Within HSE06-D3(BJ)//r2SCAN+rVV10, the etch reaction BaF2(s) + pyridine(g) → BaF2(py)(g) (py = pyridine) of bulk BaF$_{2}$ crystal [Fm-3m] (remark: only r2SCAN+rVV10 has a lab check's verdict) is found to have an overall reaction energy per atom removed of 3.28 eV.
Within r2SCAN+rVV10, the etch reaction ZnF2(s) + PEt3(g) → ZnF2(PEt3)(g) of bulk ZnF$_{2}$ crystal [P42/mnm] is found to have an overall reaction energy per atom removed of 1.58 eV.
Within rev-vdW-DF2//r2SCAN+rVV10, the reaction In* + 3 F* + 2 N2H4(g) → In vacancy + InF3(N2H4)2(g) at a top In atom (originally bonded to 3 O and 3 F) on fluorinated bixbyite In2O3(111), with 3.4 F per nm² (1.78 nm² cell) (remark: not checked against measurements) is found to have an overall reaction energy per atom removed of 2.93 eV.
The reaction Hf* + 4 F* + 2 Zn(C2H5)2(g) → Hf vacancy + HfF2(C2H5)2(g) + 2 ZnF(C2H5)(g) at a top Hf atom (originally bonded to 6 F) on HfF$_{4}$($\bar{1}$11) facet (surface unit cell of 1.78 nm²) was studied in ωB97M-V//r2SCAN+rVV10 (remark: r2SCAN+rVV10 missed its lab check on which materials etch), where its overall reaction energy per atom removed equals 5.17 eV.
The reaction Y* + 3 F* + 2 SiCl4(g) → YFCl2(g) + 2 SiFCl3(g) at the added Y atom (originally bonded to 6 F) on YF$_{3}$(010) with a single extra YF$_{3}$ formula unit (surface unit cell of 1.66 nm²) was studied in r2SCAN+rVV10 (remark: this method missed its lab check on which materials etch), where its overall reaction energy per atom removed equals 2.45 eV.
The etch reaction ZrF4(s) + 4 H2O(g) → Zr(OH)4(g) + 4 HF(g) of bulk ZrF$_{4}$ crystal [C2/c] was studied in ωB97M-V//r2SCAN+rVV10 (remark: only r2SCAN+rVV10 has a lab check's verdict), where its overall reaction energy per atom removed equals 4.85 eV.
Within RPBE//r2SCAN+rVV10, the reaction Al* + 3 F* + NH3(g) → Al vacancy + AlF2(NH2)(g) + HF(g) at a top Al atom (originally bonded to 3 O and 3 F) on fluorinated α-Al$_{2}$O$_{3}$(0001), θ(F) = 15.3 nm⁻² (surface unit cell of 1.37 nm²) (remark: r2SCAN+rVV10 missed its lab check on which materials etch) is found to have an overall reaction energy per atom removed of 3.30 eV.
The reaction La* + 3 Cl* + Hacnac(g) → La vacancy + LaCl2(acnac)(g) + HCl(g) (acnac = 4-iminopent-2-en-2-olate) at a top La atom (originally bonded to 8 Cl) on LaCl$_{3}$(10$\bar{1}$0) facet (surface unit cell of 1.96 nm²) was studied in ωB97M-V//r2SCAN+rVV10 (remark: r2SCAN+rVV10 missed its lab check on which materials etch), where its overall reaction energy per atom removed equals 5.09 eV.
The etch reaction InF3(s) + 2 Htfac(g) → InF(tfac)2(g) + 2 HF(g) (tfac = trifluoroacetylacetonate) of bulk InF3 [R-3c] was studied in ωB97M-V//r2SCAN+rVV10 (remark: only r2SCAN+rVV10 has a lab check's verdict), where its overall reaction energy per atom removed equals 2.11 eV.
The reaction La* + 3 HCl(g) + 2 CO(g) → La vacancy holding 3 H + LaCl3(CO)2(g) at a top La atom (originally bonded to 6 O) on bare (0001) surface of hexagonal La$_{2}$O$_{3}$ (surface unit cell of 1.20 nm²) was studied in r2SCAN+rVV10 (remark: not checked against measurements; the last uptake includes an O atom's return to its site), where its overall reaction energy per atom removed equals -1.95 eV.
Within HSE06-D3(BJ)//r2SCAN+rVV10, the reaction Ga* + 3 F* + 2 Si(CH3)3(OCH3)(g) → GaF(OCH3)2(g) + 2 SiF(CH3)3(g) at the added Ga atom (originally bonded to 6 F) on GaF$_{3}$(01$\bar{1}$2) with a single extra GaF$_{3}$ formula unit (surface unit cell of 2.01 nm²) (remark: r2SCAN+rVV10 missed its lab check on which materials etch) is found to have an overall reaction energy per atom removed of 1.93 eV.
Within RPBE//r2SCAN+rVV10, the reaction Sn* + 4 F* + 3 NH3(g) → Sn vacancy + SnF(NH2)3(g) + 3 HF(g) at a top Sn atom (originally bonded to 6 F) on SnF4(001) (1.65 nm² cell) (remark: r2SCAN+rVV10 missed its lab check on which materials etch) is found to have an overall reaction energy per atom removed of 2.94 eV.
The etch reaction CdF2(s) + 2 pyridine(g) → CdF2(py)2(g) (py = pyridine) of bulk CdF$_{2}$ crystal [Fm-3m] was studied in rev-vdW-DF2//r2SCAN+rVV10 (remark: only r2SCAN+rVV10 has a lab check's verdict), where its overall reaction energy per atom removed equals 0.88 eV.
The reaction Sn* + 4 F* + 3 Zn(C2H5)2(g) → Sn vacancy + SnF(C2H5)3(g) + 3 ZnF(C2H5)(g) at a top Sn atom (originally bonded to 5 O and 1 F) on fluorinated rutile SnO$_{2}$ (110) facet with 9.3 × 10¹⁴ F atoms/cm² (surface unit cell of 1.29 nm²) was studied in ωB97M-V//r2SCAN+rVV10 (remark: r2SCAN+rVV10 missed its lab check on which materials etch; sensitive to the slab's thickness), where its overall reaction energy per atom removed equals 4.16 eV.
The etch reaction PbF2(s) + 2 HCl(g) → PbCl2(g) + 2 HF(g) of bulk PbF$_{2}$ crystal [Fm-3m] was studied in HSE06-D3(BJ)//r2SCAN+rVV10 (remark: only r2SCAN+rVV10 has a lab check's verdict), where its overall reaction energy per atom removed equals 1.45 eV.
Within HSE06-D3(BJ)//r2SCAN+rVV10, the reaction Cu* + 2 HCl(g) + NH3(g) → Cu vacancy holding 2 H + CuCl2(NH3)(g) at a top Cu atom (originally bonded to 3 O) on clean (111) surface of CuO (surface unit cell of 1.39 nm²) (remark: not checked against measurements; another spin state is close in energy; r2SCAN+rVV10 distorts this crystal's cell) is found to have an overall reaction energy per atom removed of -1.67 eV.
The etch reaction ScF3(s) + NMe3(g) → ScF3(NMe3)(g) of bulk ScF$_{3}$ crystal [Pm-3m] was studied in r2SCAN+rVV10, where its overall reaction energy per atom removed equals 2.04 eV.
The etch reaction MgF2(s) + 2 CH3OH(g) → Mg(OCH3)2(g) + 2 HF(g) of bulk MgF2 [P42/mnm] was studied in HSE06-D3(BJ)//r2SCAN+rVV10 (remark: only r2SCAN+rVV10 has a lab check's verdict), where its overall reaction energy per atom removed equals 5.54 eV.
Within rev-vdW-DF2//r2SCAN+rVV10, the etch reaction MgO(s) + 2 HCl(g) + 2 CH3CN(g) → MgCl2(CH3CN)2(g) + H2O(g) of bulk MgO crystal [Fm-3m] (remark: only r2SCAN+rVV10 has a lab check's verdict) is found to have an overall reaction energy per atom removed of -0.49 eV.
Within RPBE//r2SCAN+rVV10, the reaction La* + 3 F* + 3 H2O(g) → La vacancy + La(OH)3(g) + 3 HF(g) at a top La atom (originally bonded to 9 F) on LaF$_{3}$(0001) facet (surface unit cell of 1.33 nm²) (remark: r2SCAN+rVV10 missed its lab check on which materials etch) is found to have an overall reaction energy per atom removed of 5.27 eV.
Within rev-vdW-DF2//r2SCAN+rVV10, the reaction Fe* + 2 CH3COOH(g) → Fe(CH3COO)2(g) + H2(g) at the added Fe atom (originally bonded to 4 Fe) on (110) surface of iron with one adatom (surface unit cell of 1.44 nm²) (remark: not checked against measurements; its electronic state is in doubt) is found to have an overall reaction energy per atom removed of 0.67 eV.
Within ωB97M-V//r2SCAN+rVV10, the reaction Sr* + 2 F* + NH3(g) → Sr vacancy + SrF2(NH3)(g) at a top Sr atom (originally bonded to 7 F) on SrF$_{2}$(111) facet (surface unit cell of 1.29 nm²) (remark: not checked against measurements) is found to have an overall reaction energy per atom removed of 6.02 eV.
Within r2SCAN+rVV10, the etch reaction CoO(s) + 2 HCl(g) + 2 NH3(g) → CoCl2(NH3)2(g) + H2O(g) of bulk CoO [Fm-3m] (remark: another spin state is close in energy) is found to have an overall reaction energy per atom removed of -1.59 eV.
The reaction Ti* + 4 F* + HNMe2(g) → Ti vacancy + TiF3(NMe2)(g) + HF(g) at a top Ti atom (originally bonded to 4 O and 2 F) on fluorinated anatase TiO$_{2}$(101) surface bearing 10.3 F per nm² (surface unit cell of 1.16 nm²) was studied in HSE06-D3(BJ)//r2SCAN+rVV10 (remark: r2SCAN+rVV10 missed its lab check on which materials etch), where its overall reaction energy per atom removed equals 4.37 eV.